DFT results

crystal & symmetry & case & functional & remark & result \\
\hline
(2×1)-reconstructed Si(100) surface with each dimer atom capped by a single F & - & etch step (*Si)SiF3 + Cl2(g) → *SiCl + SiClF3(g) (Cl2 breaking the last Si-Si back bond; once the site has reacted with 2 F2), 1.18 nm² cell & r²SCAN+rVV10 & may include the relief of strain in an etched pit & length of the new Si-Cl bond in the product 2.09 Å \\
amorphous In-Zn oxide (In:Zn = 1:3) & - & Zn atom (bonded to 5 O; to 4 O without the defect; 2.30 Å from the defect) at interstitial H (charge -1; as a hydroxyl; nearest metals Zn at 2.3 Å, Zn at 2.5 Å, Zn at 2.6 Å, In at 2.7 Å and Zn at 3.0 Å) & r2SCAN & not checked against measurements; a learned potential made the glass; it may ionize in a larger cell; metals trap two of the electrons, and in HSE06 such forms are almost never as stable as charge +1; without the cell's charged background, about 0.2 eV higher per unit of positive charge; with the core hole its sign may differ & initial-state Zn 1s binding-energy shift (relative to its element's mean in the defect-free film) 0.28 eV; initial-state Zn 1s binding-energy shift (relative to the same atom without the defect) -0.08 eV \\
Ru(0001), with a quarter layer of O in hcp hollows (2×2) & - & Si atom (in Cl2Si; bonded to 2 Cl, and to O and Ru of the surface) of reacted SiCl4 (split into Cl2Si (on O and Ru) and 2 × Cl (on Ru)), coverage 0.99 per nm² & PBEsol ΔSCF on r²SCAN+rVV10 geometries & not checked against measurements; other products may be lower & core-level Si 2p3/2 binding-energy shift (relative to Si bonded to 4 Cl in gaseous SiCl4, after adding the adsorbate-free surface's work function) -3.87 eV \\
MoO2Cl2 adsorbed on bare Ir(111) & - & coverage 0.98 per nm², intact & rev-vdW-DF2 & the same calculation in r2SCAN+rVV10 missed its lab check; partly dissociated, with a bond stretched by over 18%; at best metastable, as a reacted form is lower in r2SCAN+rVV10 & adsorption energy (negative if bound) -1.89 eV \\
the gas-phase dissociation RuOCl⁻ → RuO⁻ + Cl & - & - & ωB97M-V//ωB97X-D3(BJ) & not checked against measurements & dissociation energy at 0 K 4.85 eV \\
HfZrO4 & Pc & vacancy of O, an ordered alloy, in its lowest form at each charge & HSE06 & not checked against measurements & lowest principal value of the elastic dipole (positive if it expands the crystal) (charge 0) -4.5 eV; middle principal value of the elastic dipole (positive if it expands the crystal) (charge 0) -2.7 eV; highest principal value of the elastic dipole (positive if it expands the crystal) (charge 0) -0.7 eV \\
C & Fd-3m & interstitial Fe, charge +1, 1 unpaired electron, no free-carrier scattering & PBEsol (partly with r²SCAN force constants) + T-matrix and Boltzmann transport & the same calculation in r2SCAN missed its lab check on dopants that give free carriers; leaves out scattering by the defect's spin or reorientation; from a small supercell, whose images affect the defect strongly & lattice thermal conductivity at 300 K (1e17 defects/cm³) 2280 W/(m K); lattice thermal conductivity at 300 K (1e18 defects/cm³) 2060 W/(m K); lattice thermal conductivity at 300 K (1e19 defects/cm³) 1240 W/(m K); lattice thermal conductivity at 300 K (1e20 defects/cm³) 417 W/(m K) \\
interstitial Cl atom beneath the NiSi2(111) surface with Si termination & - & 2.0 Cl atoms/nm², most stable site up to 2.58 Å deep & rev-vdW-DF2 & a host atom moved far off its site; metastable, as a structure with a displaced host atom lies over 1 eV lower & height of Cl above the clean surface's top atoms -2.25 Å; distance from Cl to the nearest Ni 2.13 Å; distance from Cl to the nearest Si 2.15 Å; Bader charge of Cl -0.84 e \\
reaction Ni(CH3CH(CH3)NC(CH3)NC(CH3)CH3)* → Ni* + CH3CH(CH3)NC(CH3)NC(CH3)CH3* on Ni-terminated δ-Ni2Si(100) (axes b < a < c) & - & - & rev-vdW-DF2 & this method puts whole depositions too far uphill & reaction energy (each species adsorbed separately) 0.13 eV \\
InGaZnO4 & P2/m & Mg-on-Zn substitution neighboring an O self-interstitial, Ga and Zn ordered in rows, charge +2, C1 symmetry, atom: the defect's Mg, with 6 O as neighbours & r2SCAN & - & on-site force constant (stiffest axis, with all other atoms held) 19.5 eV/Å²; on-site force constant (middle axis, with all other atoms held) 16.8 eV/Å²; on-site force constant (softest axis, with all other atoms held) 11.6 eV/Å² \\
zinc-blende SiC & - & Pd-on-Si substitution, charge +2, no free-carrier scattering, 1e20 defects/cm³ & HSE06 (partly with r²SCAN force constants) + T-matrix and Boltzmann transport & the same calculation in r2SCAN missed its lab check on dopants that give free carriers; may not be converged in the phonon mesh; from a small supercell, whose images affect the defect strongly & lattice thermal conductivity at 300 K (with only the defect's mass change) 225 W/(m K) \\
elementary step Al(CH3)Cl2* + * → AlCl2* + CH3* on Ni(111) & - & - & optB88-vdW//rev-vdW-DF2 & this method puts whole depositions too far uphill; a bond is so stretched that an adsorbate may be little more than its pieces & reaction energy (each species adsorbed separately) -0.03 eV \\
fluorite CaF2 & - & P-on-F substitution & DD-RSH-CAM & - & distance from the P atom to its nearest neighbour, F (charge +1) 1.70 Å; displacement of the P atom from the lattice site (charge +1) 0.52 Å; distance from the P atom to its nearest neighbour, F (charge 0) 1.84 Å; displacement of the P atom from the lattice site (charge 0) 0.44 Å; distance from the P atom to its nearest neighbour, Ca (charge -1) 2.57 Å; displacement of the P atom from the lattice site (charge -1) 0.01 Å \\
5-layer stack of MoS2 in AbA BcB AbA BaB CbC stacking & - & sites lettered from the bottom, anions in capitals & LDA & not checked against measurements & computed band gap 0.79 eV \\
gaseous SnCl3(OSiH3) & - & name: trichloro(siloxo)tin & PBE0-D3(BJ)//ωB97X-D3(BJ) & not checked against measurements & vertical ionization energy 11.00 eV; vertical electron affinity 1.19 eV; adiabatic electron affinity 2.45 eV; anion vertical detachment energy 3.75 eV \\
methylated amorphous SiO2 (a model of SiOCH), with 2.8 Si-CH3 and 1.4 OH per nm², carrying the product of O-H* + Ru(cymene)(chd) → O-Ru(cymene)(chd·H)* & - & reaction Ru(cymene)(chd·H)* + H2 → RuH(cymene)(chd·H)* + H* (with that H on an atom that held the fragment), 1.45 nm² cell & r²SCAN+rVV10 & not checked against measurements; a lower path may exist; one patch of a glass that a learned potential made; the slab may have a lower form & activation barrier (from the adsorbed state) 1.04 eV; transition-state energy (relative to the separated reactants) 0.96 eV \\
surface reaction CH2OH_ads → CH2_ads + OH_ads on tetragonal MoSi2(112), Si termination & - & - & harmonic transition-state theory on RPBE//rev-vdW-DF2 & - & log10 of the forward rate constant in s⁻¹ (200 °C) 0.8; log10 of the forward rate constant in s⁻¹ (300 °C) 2.8; log10 of the forward rate constant in s⁻¹ (400 °C) 4.2; log10 of the backward rate constant in s⁻¹ (300 °C, per site at unit coverages) -8.3 \\
the reaction Al(CH3CH(CH2)CH3)2(N(CH3)2)* → Al(CH3CH(CH2)CH3)2* + N(CH3)2* on Al-terminated Al3Ti(110) & - & - & harmonic transition-state theory on optB88-vdW//rev-vdW-DF2 & the same calculation in rev-vdW-DF2 missed its lab check on barriers & log10 of the forward rate constant in s⁻¹ (200 °C) 4.7; log10 of the forward rate constant in s⁻¹ (300 °C) 6.2; log10 of the forward rate constant in s⁻¹ (400 °C) 7.3; log10 of the backward rate constant in s⁻¹ (300 °C, per site at unit coverages) 5.4; log10 of the reaction probability per collision from the gas (300 °C) 0.0 \\
Pca21-phase HfO2 with aluminum on 6.25% of its cation sites, 1.56% of its O sites vacant to compensate and a further 1.56% vacant without compensation & - & stress-free, one quasi-random Hf30Al2O62 cell & r²SCAN+rVV10 & - & mean Bader charge of Al 2.59 e; mean Bader charge of Hf 2.69 e; mean Bader charge of O -1.38 e \\
transition state of the gas-phase oxidative addition Ru(Me-amd)2(CO) + NH3 → RuH(Me-amd)2(NH2)(CO) & - & singlet path; Me-amd: N,N'-dimethylacetamidinate & ωB97X-D3(BJ) & - & N-H distance (breaking bond) 1.69 Å; N-H Mayer bond order (breaking bond) 0.25; Ru-N distance (forming bond) 2.10 Å; Ru-N Mayer bond order (forming bond) 0.76; Ru-H distance (forming bond) 1.56 Å; Ru-H Mayer bond order (forming bond) 0.70 \\
wurtzite-structure Zn0.67Mg0.33O with 8.33% cation-site occupancy by lanthanum and 4.17% charge-compensating metal-site vacancies & - & stress-free, one quasi-random Zn26Mg16La4O48 cell & LDA & not checked against measurements & longitudinal sound speed along c at open circuit 6.22 km/s \\
Zr-N bond-breaking reaction in wet etching of an oxidized zirconium nitride surface (modeled as the cluster Zr(OH)3-NH2) by aqueous HF2⁻ & - & 3 further explicit waters, etchant at 1 mol/L, a path on which the metal first binds the new group & ωB97M-V/C-PCM//B3LYP-D4 & this method missed its lab check; the change with temperature is unreliable; the metal has fewer neighbors than in many solids, so may react far more easily than its film; the metal may hold too few waters; ωB97M-V's barriers on metals are below measured ones & log10 of the Eyring rate per bond in s⁻¹ (80 °C, 1 mol/L of etchant) 4.5 \\
TiN (100), bare & - & reaction [C5H7O2]* + RuCp2 → C5H5* + [C5H7O2]Ru(C5H5)* (RuCp2 = bis(cyclopentadienyl)ruthenium) at a full inhibitor layer of acetylacetone (enol) (bound by Hacac → C5H7O2* + ½ H2; 3.4 per nm²), less one molecule per cell,, 1.78 nm² cell, gas at 10 Pa & transition-state theory on rev-vdW-DF2//r²SCAN+rVV10 & not checked against measurements; from a constrained structure, not a true saddle; with estimated vibrations & log10 of the rate constant of the reaction from the adsorbed state in s⁻¹ (250 °C) -36.1 \\
RhSi & P213 & 0.2 at.% excess Si & RPBE + transition-state theory with r²SCAN vibrations & the same calculation in r2SCAN missed its lab check on diffusion in compounds; a lower path may exist & Arrhenius activation energy at 300 °C of the net-transport (not tracer) diffusivity of Si 2.71 eV; log10 of the net-transport (not tracer) diffusivity of Si in cm²/s at 100 °C -34.5; log10 of the net-transport (not tracer) diffusivity of Si in cm²/s at 300 °C -21.7; log10 of the net-transport (not tracer) diffusivity of Si in cm²/s at 400 °C -18.2 \\